Computed values

crystal	space group	case	method	remark	result
CaF2 (calcium difluoride)	Fm-3m, cubic	Ba_Ca	HSE	this charge state isn't settled	distance between Ba and its nearest neighbor F in the +1 charge state 2.50 Å; displacement of Ba from the lattice site in charge state +1 0.06 Å; distance between Ba and its nearest neighbor F in the -1 charge state 2.55 Å; displacement of Ba from the lattice site in charge state -1 0.13 Å
Ni(Me-amd) adsorbed on Si-terminated NiSi2(111) precovered with 15.6 Ni per nm²	-	1.15 nm² cell, Me-amd: N,N'-dimethylacetamidinate	optB88-vdW//rev-vdW-DF2	the same calculation in rev-vdW-DF2 missed its lab check on clean surfaces	E_form using solid Ni and CH4, NH3 and H2 gases as references 3.32 eV; shift in adsorption energy vs. the clean surface (positive if weaker) 1.08 eV